Calculated properties

S-substituted GaSb (F-43m, 3.12% S occupancy on the Sb site, 5.5×10²⁰ cm⁻³), periodic array of neutral dopants, at the undoped r2SCAN+rVV10 lattice, no spin-orbit coupling / TASK on r2SCAN geometries (remark: not checked against measurements; the sampled k-points may miss some valleys) / E<sub>F</sub> − E<sub>C</sub> (undoped host with the same number of electrons in jellium) 0.540 eV
clean C54 TiSi<sub>2</sub>(001) surface, Ge atom (bonded to 2 Si of the surface) of reacted GeCl4 (split into Ge (on Si) and 4 × Cl (on Ti)), coverage 0.64 per nm² / r2SCAN on r2SCAN+rVV10 geometries (remark: the thin slab distorts; the surface is metastable, as it has a lower form; other products may be lower) / atoms-in-molecules (AIM) charge on Ge in the ground state 0.35 e / Bader charge of Ge with the core hole (hole charge included) -0.03 e / ΔN<sub>Bader</sub> of the adsorbate (core-hole state minus ground state, overestimates charge transfer) 1.36
(0001) surface of β-Si<sub>3</sub>N<sub>4</sub> covered with NH<sub>2</sub> (6.0 nm⁻²) and NH (6.0 nm⁻²), reaction Al-N-H* + AlMe3 → Al-N-AlMe2* + CH4 (next cycle's ligand exchange; following N-H* + AlMe3 → N-AlMe2* + CH4 and then N-AlMe2* + NH3 → N-AlMe(NH2)* + CH4 and then N-AlMe(NH2)* + NH3 → N-Al(NH2)2* + CH4; the grafted Al is bonded to one N and two NH2 of the surface), 1.50 nm² cell / rev-vdW-DF2//r2SCAN+rVV10 (remark: r2SCAN+rVV10 missed its lab check on barriers; other bonds change too) / barrier height ΔE‡ referenced to the adsorbed reactant state 1.07 eV / E<sub>TS</sub> relative to the separated reactants -0.55 eV / activation barrier for the reverse reaction, starting from the adsorbed products 1.76 eV
a free-standing (101) film of 8 cation layers cut from polar orthorhombic (Pca21) Hf0.5Zr0.5O2, polar axis c, Hf and Zr in alternate planes, with 1 × (O replaced by N on the positive face and H⁺ added on the negative face) per 37 Å² cell / r2SCAN on r2SCAN+rVV10 geometries (remark: not checked against measurements; sensitive to the arrangement of H) / vacuum level offset ΔE<sub>vac</sub> (positive polar face minus negative polar face) 0.76 eV
Al8SbAs7 (F-43m), Mn on Al's site, an ordered alloy, on the 16e site with 3 As + 1 Sb neighbours at a mean 2.49 Å / HSE (remark: less sure for a partly filled d or f shell; this method missed its lab check) / (-/0) defect level above the top of the valence band 0.61 eV / (-/0) defect level below the bottom of the conduction band 1.05 eV
amorphous phase of In-Ga-Zn-O with 2:1:1 cation stoichiometry, In atom (bonded to 5 O and 1 H; to 6 O without the defect; 2.14 Å from the defect) at an O vacancy holding one H (charge +1; as H on metal; the missing O was bonded to 1 In and 2 Ga; nearest metals Ga at 1.7 Å, Ga at 2.2 Å, In at 2.3 Å, In at 3.0 Å and Zn at 3.4 Å) / HSE06 on r2SCAN geometries (remark: such values missed their lab check, which had only other elements; a learned potential made the glass) / nuclear quadrupole interaction constant C_Q(¹¹⁵In) -227 MHz
clean Re(0001), reaction Ti(NMe2)4 → Ti(NMe2)3* + NMe2* (dissociative adsorption), 1.05 nm² cell / r2SCAN+rVV10 (remark: this method missed its lab check on barriers) / forward reaction barrier from the adsorbed state 0.81 eV / transition state energy with respect to the isolated reactants -2.89 eV / barrier for the reverse reaction 0.25 eV / effective energy barrier (largest climb from any state to any later state on the path) 0.81 eV
normal Si-O bond in the near-interface region of SiO<sub>2</sub> on the polar faces of GaN, 1.3 Å into the amorphous SiO2 from interface 1, the Ga face, (0001), of GaN against SiO2, total charge 0, reaction: among the atoms of Si-O + HCl, a step that breaks O-H and forms O-H / HSE (remark: one path at one site in one model; not checked against measurements) / reaction energy, ΔE -0.20 eV
wurtzite ZnO with Na on 8.33% of the cation sites and Y on 8.33% of the cation sites, stress-free, one quasi-random Zn40Na4Y4O48 cell, uniform polarization reversal through the layered hexagonal structure / GGA-PBEsol (remark: not checked against measurements) / energy barrier to polarisation reversal, ΔE<sub>b</sub> 73.8 meV per formula unit / energy of the switched state relative to the initial state, with the dopant sites unchanged 3.1 meV per formula unit / half of the polarisation reversal 2P_s along the c-axis 73.7 μC/cm2
amorphous In-Ga-Zn oxide (In:Ga:Zn = 2:3:1), O atom (bonded to 3 In and 1 Ga at 1.99 to 2.30 Å), defect-free, quenched sample 5 / HSE06 on r2SCAN geometries (remark: such values missed their lab check; a learned potential made the glass; the sign means little, as η is near 1) / ¹⁷O C_Q -2.12 MHz
reaction AlH2(Cp)* → AlH(Cp)* + H* on Al-terminated NiAl(100) / harmonic transition-state theory on RPBE//rev-vdW-DF2 (remark: an adsorbate's ring lies on the surface, and has nearly left its metal) / log10 k<sub>fwd</sub> (s⁻¹) at 200 °C 6.9 / log10 k<sub>fwd</sub> (s⁻¹) at 300 °C 8.1 / log10 k<sub>fwd</sub> (s⁻¹) at 400 °C 8.9 / log10 of the reverse reaction rate per site in s⁻¹ at unit coverages and 300 °C 6.8
SiH3N(CH3)2 adsorbed on Si-terminated TaSi2(10-12) precovered with 3.9 N(CH3)2 per nm², 1.53 nm² cell / optB88-vdW//rev-vdW-DF2 (remark: the same calculation in rev-vdW-DF2 missed its lab check on clean surfaces; an adsorbed state may be short-lived; it may split as it lands) / adsorption energy E<sub>ads</sub> (negative = bound) -0.52 eV
p(2×2)-O/Pt(111) (0.25 ML, fcc hollow), O atom (in C9H9O3Ru; bonded to C; O-C 1.17 Å; one of 2 alike) of the adsorbed product of the step Ru(dmbd)(CO)3 → C9H9O3Ru* + H* (Ru(dmbd)(CO)3 dissociates at a C-H bond of one of the diene's methyls; dmbd = 2,3-dimethylbutadiene), coverage 0.94 per nm² / PBEsol ΔSCF on r2SCAN+rVV10 geometries (remark: not checked against measurements; the program warned about the relaxation's electronic state; the product may have lower forms) / O 1s CLS after adding the surface's pre-adsorption work function (ref. O bonded to C in Ru(dmbd)(CO)<sub>3</sub> gas) -2.25 eV
Al(CH<sub>3</sub>CH(CH<sub>2</sub>)CH<sub>3</sub>)Br<sub>2</sub>/Al-terminated D0₂₃-ZrAl<sub>3</sub>(110) / optB88-vdW//rev-vdW-DF2 (remark: the same calculation in rev-vdW-DF2 missed its lab check on binding energies) / adsorption free energy in the harmonic approximation at 200 °C and 10 Pa -0.80 eV / adsorption free energy in the harmonic approximation at 300 °C and 10 Pa -0.52 eV / adsorption free energy in the harmonic approximation at 400 °C and 10 Pa -0.24 eV
4H-SiC, Mo<sub>i</sub>, 4H polytype, charge +2, spin 1, about Cs symmetry, nucleus: Si with 4 C at 1.77 to 2.07 Å and 1 Mo at 2.20 Å, 2.2 Å from the atom with the most spin / DD-PBE0 on HSE06 geometries (remark: the ground state is unsure; the isotropic part lacks core polarization) / ²⁹Si Fermi contact term 11.2 MHz / ²⁹Si anisotropic HFCC A<sub>aniso</sub> (A∥ = A<sub>iso</sub> + 2A_aniso) -0.76 MHz
Rh_4 on clean IrO<sub>2</sub>(110), lowest form found, unreacted with the surface / RPBE (remark: the same calculation in r2SCAN+rVV10 missed its lab check; may include a change of the surface itself; the thin slab distorts) / binding energy per atom relative to isolated adatoms (positive = bound) 0.71 eV / energy to remove one atom from the cluster as an isolated adatom 1.47 eV / E<sub>form</sub> per atom (vs. bulk metal) 1.11 eV / E<sub>bind</sub> per atom, free-atom reference (positive = stable) 3.87 eV / energy cost of dividing into two surface-bound clusters with 2 and 2 atoms 0.65 eV
joint attack of aqueous H<sub>3</sub>PO<sub>4</sub> and H<sub>3</sub>O⁺ on cluster-modeled low-k organosilicate (Si(CH<sub>3</sub>)(OH)<sub>2</sub>-OSi(OH)<sub>3</sub>) with Si-O bond rupture, 3 further explicit waters, etchant at 1 mol/L, its parts already together, associative path / LC-ωPBE-D3(BJ)/SMD//B3LYP-D4 (remark: this method missed its lab check) / activation free energy at 25 °C (largest rise from the reactants or any earlier minimum) 79.0 kJ mol⁻¹ / per-bond log10 TST rate (rate in s⁻¹) for 1 M preassociated etchant at T = 25 °C -1.1
H–Ge(100)(2×1) with one Ge–H bond per dimer atom, O atom (in O2; bonded to O, and to Ge of the surface; one of 2 alike) of reacted O2 (inserted into a surface Ge-Ge bond), coverage 0.78 per nm² / r2SCAN ΔSCF on r2SCAN+rVV10 geometries (remark: not checked against measurements; other products may be lower) / O 1s binding-energy shift excluding final-state relaxation, relative to O coordinated to 2 H in gaseous H<sub>2</sub>O 1.00 eV
ZnO, Sn<sub>Zn</sub>-H<sub>i</sub>, net spin 0 μB at charge +3 and 1 μB at charge +2, in a metastable form at charge +3 / HISS (remark: one charge is never the lowest (negative U); the pair isn't bound at some charges; one vibration describes it poorly; from an extrapolated curve; such barriers missed their lab check, and real ones can be far lower) / classical electron capture barrier at charge +3 from the configuration coordinate diagram 0.01 eV
Ni<sub>2</sub>Si thermal ALD recipe (substrate: Ni-terminated δ-Ni<sub>2</sub>Si(100), axis convention: b < a < c, pulse order: Ni(CH<sub>2</sub>CHCH<sub>2</sub>)<sub>2</sub>, SiCl<sub>4</sub>, H<sub>2</sub>), doses: 10 Pa for 2 s then 100 Pa for 10 s then 100 Pa for 10 s, with 5 s purges / a mean-field microkinetic model on r2SCAN+rVV10//rev-vdW-DF2 (worse than guessing on published processes) (remark: this model missed its lab check; growth from the precursor alone may be false; the precursor already loosens a ligand as it lands; the model has no sink for the precursor's carbon, so any that stays limits growth; self-limited growth, off the film's composition) / net growth per cycle (GPC) of Ni at 100 °C 3.4 atoms/nm² / net growth per cycle (GPC) of Ni at 200 °C 7.4 atoms/nm² / net growth per cycle (GPC) of Si at 200 °C 0.58 atoms/nm²
interstitial H near the Ge(001)/SiO<sub>2</sub> interface, 4.2 Å into the Ge from interface 2, bonded to 2 Ge at charge +1, bonded to 1 Ge at charge -1 / HSE (remark: one site in one model; its depth differs with its charge; this method missed its lab check; includes rebonding) / defect level for the vertical transition from charge -1 to 0, measured from the germanium valence band edge -0.03 eV / E<sub>relax</sub> after vertical transition (-1 → 0) 0.44 eV / offset ΔQ of the potential energy minima in the configuration coordinate diagram, 0/-1 15.2 amu^½ Å
amorphous phase of In-Ga-Zn-O with 2:1:3 cation stoichiometry, In atom (bonded to 5 O at 2.05 to 2.28 Å), defect-free, quenched sample 4 / HSE06 on r2SCAN geometries (remark: such values missed their lab check, which had only other elements; a learned potential made the glass) / nuclear quadrupole interaction constant C_Q(¹¹⁵In) -258 MHz
reactant complex (RC) for TaI<sub>5</sub> + HN(CH<sub>3</sub>)<sub>2</sub> → Ta(N(CH<sub>3</sub>)<sub>2</sub>)I4 + HI (protolysis, gas phase), singlet / ωB97X-D3(BJ) / entropy difference ΔS vs. free reactants (298 K, 1 bar) -181.2 J/(mol K) / Hirshfeld group charge Q of the atoms originating from the first reactant -0.18 e
gas-phase dissociative electron attachment e⁻ + Zr(OMe)4(PH3) → Zr(OMe)4⁻ + PH3 / PBE0-D3(BJ)//ωB97X-D3(BJ) (remark: not checked against measurements) / thermochemical threshold E<sub>th</sub>(0 K) 0.60 eV